Simulation summary

Ir on Ti's site in amorphous TiB2, mean over sites; r2SCAN meta-GGA (remark: not checked against measurements; a learned potential made the glass; sites were chosen for an easy hop of the host's atom); barrier to hop into a neighbouring Ti vacancy: 1.36 eV